First-principles data

Zr2V3Al (space group P6_3/mmc, #194), (21-30) face by DFT-r2SCAN → surface energy 1.9 J/m²
MgPtF6 (space group R-3, #148) by DFT-r2SCAN → magnetic moment 0.0 μB per atom
Sc2ON (space group P4/nmm, #129) by DFT-r2SCAN → volume 11 Å³ per atom
Hf2V3Si (space group P6_3/mmc, #194) by DFT-r2SCAN → volume 16 Å³ per atom